DFT results

Within hybrid DFT (HSE06), Sr2As2O2S3 (C2/m) is found to have a density of 4.103 g/cm3, an average nearest-neighbor distance ⟨d$_{NN}$⟩ of 2.187 angstrom, an a-axis lattice constant of 12.91 angstrom, a length of lattice vector b of 3.770 angstrom, a unit cell dimension c of 9.386 angstrom and a conventional-cell β of 126.6 °.
Sn$_{3}$PbO$_{8}$ (Pm) was studied in DFT (r2SCAN), where its density equals 7.938 g/cm3, its average nearest-neighbor distance ⟨d$_{NN}$⟩ equals 2.111 angstrom, its a-axis lattice constant equals 5.431 angstrom, its length of lattice vector b equals 3.365 angstrom, its unit cell dimension c equals 7.914 angstrom and its conventional-cell β equals 90.15 °.
Nb$_{5}$Cr (P4/mmm) was studied in DFT (r2SCAN), where its density equals 8.450 g/cm3, its average nearest-neighbor distance ⟨d$_{NN}$⟩ equals 2.771 angstrom, its a-axis lattice constant equals 3.214 angstrom, its unit cell dimension c equals 9.825 angstrom and its Nb-site bond distance averaged over the first neighbor shell equals 2.971 angstrom.
Within DFT (r2SCAN), Al$_{7}$PAs$_{6}$ (R3m) is found to have a density of 3.523 g/cm3, an average nearest-neighbor distance ⟨d$_{NN}$⟩ of 2.438 angstrom, an a-axis lattice constant of 3.995 angstrom, a unit cell dimension c of 68.49 angstrom and an average distance from the Al site to its 4 nearest neighbors of 2.446 angstrom.